First-principles data

The reaction Si-N + H2O → Si-OH + H-N of one molecule with one Si-N bond in hydrogenated amorphous silicon carbonitride (SiCN:H) with 21% H (modelled as Si46N32C26H28) (at one 1.81 Å bond picked as typical, with the attacked Si bonded to 3 N and 1 C, and the leaving N to 3 Si at angles of 113° and 121° to the bond, at the transition state) was studied in r²SCAN+rVV10 (remark: the glass is a bond-switching model; other bonds change too; the highest of 2 saddles), where its Bader charge of the attacked Si equals 2.94 e, its Bader charge of the leaving N equals -2.01 e, its Bader charge of the molecule's O equals -1.39 e and its Bader charge of the transferred H equals 0.49 e.

The reaction Si-O + HF → Si-F + H-O of one molecule with one Si-O bond in amorphous SiO2 of ordinary density, built by bond switching (at one 1.64 Å bond picked for a low transition state, with the attacked Si bonded to 4 O, and the leaving O to 2 Si at an angle of 129° to the bond, with the molecule beside it, before it reacts) was studied in r²SCAN+rVV10 (remark: the glass is a bond-switching model), where its Bader charge of the attacked Si equals 3.26 e, its Bader charge of the leaving O equals -1.63 e, its Bader charge of the molecule's F equals -0.79 e and its Bader charge of the transferred H equals 0.75 e.

The reaction Si-C + HF → Si-F + H-C of one molecule with one Si-C bond in a-SiC:H (42 at.% H, Si40C44H60) (at one 1.9 Å bond picked for a low transition state, with the attacked Si bonded to 4 C, and the leaving C to 4 Si at angles of 86°, 121° and 122° to the bond, in the product) was studied in r²SCAN+rVV10 (remark: the glass is a bond-switching model), where its Bader charge of the attacked Si equals 2.86 e, its Bader charge of the leaving C equals -2.12 e, its Bader charge of the molecule's F equals -0.87 e and its Bader charge of the transferred H equals 0.04 e.

Within r²SCAN+rVV10, the reaction Si-O + HCl → Si-Cl + H-O of one molecule with one Si-O bond in low-k organosilicate glass (SiCOH) with a 2:3 CH3:Si ratio (Si27C18O45H54 supercell) (pre-reactive complex, one typical scissile bond (1.62 Å), attack at Si bearing 3 O and 1 C, leaving-group O attached to 2 Si, angle at O of 150°) (remark: the glass is a bond-switching model) is found to have a Bader charge of the attacked Si of 3.15 e, a Bader charge of the leaving O of -1.64 e, a Bader charge of the molecule's Cl of -0.41 e and a Bader charge of the transferred H of 0.38 e.

Within r²SCAN+rVV10, the reaction Si-N + CH3OH → Si-OCH3 + H-N of one molecule with one Si-N bond in amorphous hydrogenated silicon nitride (SiN:H) with 20 atomic percent hydrogen (simulation cell Si44N62H26) (at one 1.79 Å bond picked for a low transition state and for a low product, with the attacked Si bonded to 1 H and 3 N, and the leaving N to 1 H and 2 Si at angles of 109° and 136° to the bond, in the product) (remark: the glass is a bond-switching model; the molecule falls apart with next to no barrier) is found to have a Bader charge of the attacked Si of 3.04 e, a Bader charge of the leaving N of -1.59 e, a Bader charge of the molecule's O of -1.41 e and a Bader charge of the transferred H of 0.44 e.

Within r²SCAN+rVV10, the reaction Si-N + H2 → Si-H + H-N of one molecule with one Si-N bond in Si-rich a-SiN:H with 13 at.% H (Si52N56H16 model) (at one 1.79 Å bond picked for a low product, with the attacked Si bonded to 3 N and 1 Si, and the leaving N to 3 Si at angles of 111° and 128° to the bond, in the product) (remark: the glass is a bond-switching model) is found to have a Bader charge of the attacked Si of 2.17 e, a Bader charge of the leaving N of -1.98 e, a Bader charge of the molecule's attacking H of -0.68 e and a Bader charge of the transferred H of 0.44 e.

The reaction Si-N + NH3 → Si-NH2 + H-N of one molecule with one Si-N bond in amorphous SiBCN with 8% H (modelled as Si28B24N54C8H10) (at one 1.84 Å bond picked for a low transition state and for a low product, with the attacked Si bonded to 4 N, and the leaving N to 3 Si at angles of 108° and 129° to the bond, at the transition state) was studied in r²SCAN+rVV10 (remark: the glass is a bond-switching model), where its Bader charge of the attacked Si equals 3.06 e, its Bader charge of the leaving N equals -2.21 e, its Bader charge of the molecule's N equals -1.46 e and its Bader charge of the transferred H equals 0.52 e.

Within r²SCAN+rVV10, the reaction Si-CH3 + NH3 → Si-NH2 + CH4 of one molecule with one Si-CH3 bond in hydrogenated amorphous silicon carbonitride (SiCN:H) with 39% H (modelled as Si36N22C28H54) (at one 1.87 Å bond picked as typical, with the attacked Si bonded to 1 N and 3 C, and the leaving C to 3 H and 1 Si at angles of 105°, 113° and 116° to the bond, in the product) (remark: the glass is a bond-switching model) is found to have a Bader charge of the attacked Si of 2.97 e and a Bader charge of the molecule's N of -1.61 e.

Within r²SCAN+rVV10, the reaction Si-O + H2O → Si-OH + H-O of one molecule with one Si-O bond in Si2N2O glass (product, one typical site with d(Si–O) = 1.64 Å and ∠Si–O–Si = 128° before reaction, attacked Si bound to 1 O + 3 N, leaving O to 2 Si) (remark: a learned potential made the glass; other bonds change too; the attacked bond doesn't fully break) is found to have a Bader charge of the attacked Si of 3.14 e, a Bader charge of the leaving O of -1.52 e, a Bader charge of the molecule's O of -1.54 e and a Bader charge of the transferred H of 0.65 e.

The reaction Si-OH + HF → Si-F + H2O of one molecule with one Si-OH bond in amorphous SiO2 with one OH group to six Si (modelled as Si36O75H6) (at one 1.61 Å bond picked as typical, with the attacked Si bonded to 4 O, and the leaving O to 1 H and 1 Si at an angle of 127° to the bond, before the molecule comes) was studied in r²SCAN+rVV10 (remark: the glass is a bond-switching model), where its Bader charge of the attacked Si equals 3.26 e and its Bader charge of the leaving O equals -1.48 e.

Within r²SCAN+rVV10, the reaction Si-O + NH3 → Si-NH2 + H-O of one molecule with one Si-O bond in amorphous SiOCN (hydrogen content 11 at.%, cell composition Si40O40N18C10H14) (product, one typical site with d(Si–O) = 1.62 Å and ∠Si–O–Si = 120° before reaction, attacked Si bound to 3 O + 1 N, leaving O to 2 Si) (remark: the glass is a bond-switching model; the attacked bond doesn't fully break) is found to have a Bader charge of the attacked Si of 3.20 e, a Bader charge of the leaving O of -1.53 e, a Bader charge of the molecule's N of -1.58 e and a Bader charge of the transferred H of 0.67 e.

Within r²SCAN+rVV10, the reaction Si-CH3 + NH3 → Si-NH2 + CH4 of one molecule with one Si-CH3 bond in amorphous carbon-doped silicon oxide (SiCOH) with a methyl/Si molar ratio of one third (represented by Si30C10O55H30) (one bond picked for low TS energy, initial length 1.84 Å, attacked Si coordination: 3 O + 1 C, leaving C coordination: 3 H + 1 Si (107°, 113°, 114° to the bond), values for the product) (remark: the glass is a bond-switching model) is found to have a Bader charge of the attacked Si of 3.23 e and a Bader charge of the molecule's N of -1.64 e.

The reaction Si-O + HCl → Si-Cl + H-O of one molecule with one Si-O bond in organosilicate glass (SiCOH) with 25% of its bridges as Si-CH2-Si (Si32C16O48H32 model) (at one 1.63 Å bond picked as typical, with the attacked Si bonded to 3 O and 1 C, and the leaving O to 2 Si at an angle of 140° to the bond, before the molecule comes) was studied in r²SCAN+rVV10 (remark: the glass is a bond-switching model), where its Bader charge of the attacked Si equals 3.15 e and its Bader charge of the leaving O equals -1.64 e.

The reaction Si-H + H2O → Si-OH + H2 of one molecule with one Si-H bond in hydrogenated amorphous silicon (a-Si:H) containing 10% hydrogen (H12Si108 supercell) (at one 1.5 Å bond picked for a low transition state, with the attacked Si bonded to H at 1.50, Si at 2.32, Si at 2.37 and Si at 2.38 Å, and the leaving H to 1 Si, at the transition state) was studied in r²SCAN+rVV10 (remark: a learned potential made the glass; other bonds change too), where its Bader charge of the attacked Si equals 0.24 e, its Bader charge of the leaving H equals -0.60 e, its Bader charge of the molecule's O equals -1.41 e and its Bader charge of the transferred H equals 0.64 e.

Within r²SCAN+rVV10, the reaction Si-O + H2O → Si-OH + H-O of one molecule with one Si-O bond in amorphous fluorinated silicon oxide (SiOF) with 7 at.% fluorine (simulation cell Si36F8O68) (in the product state after cleavage of one typical Si–O bond (length 1.62 Å, Si–O–Si angle 135°, Si center bound to 4 O, departing O to 2 Si)) (remark: the glass is a bond-switching model) is found to have a Bader charge of the attacked Si of 3.26 e, a Bader charge of the leaving O of -1.51 e, a Bader charge of the molecule's O of -1.46 e and a Bader charge of the transferred H of 0.68 e.

Within r²SCAN+rVV10, the reaction Si-O + HCl → Si-Cl + H-O of one molecule with one Si-O bond in amorphous silicon oxycarbide with 9% C and no H (modelled as Si42C10O64) (at one 1.7 Å bond picked for a low transition state, with the attacked Si bonded to 3 O and 1 C, and the leaving O to 2 Si at an angle of 125° to the bond, with the molecule beside it, before it reacts) (remark: the glass is a bond-switching model) is found to have a Bader charge of the attacked Si of 3.10 e, a Bader charge of the leaving O of -1.62 e, a Bader charge of the molecule's Cl of -0.35 e and a Bader charge of the transferred H of 0.35 e.